Calculated properties

DFT (r2SCAN) run on MnFe14Al (112) in Cmmm, orthorhombic finished: surface energy = 2.49 J/m2
r²SCAN+rVV10 run on Ga2SiTe in I-42d, tetragonal, As in an interstitial position (As_i) finished: volume that one added As atom takes up = 25.0 Å³, change of the cell's net moment with one As atom added = 1 μB
hybrid DFT (HSE06) run on Ca2Al2O5 in Ima2 finished: computed least direct gap = 5.32 eV
r²SCAN+rVV10 run on KNa5P2 in Immm, orthorhombic finished: density = 1.57 g/cm³, energy above competing phases = 65 meV/atom, cohesive energy = 2.11 eV/atom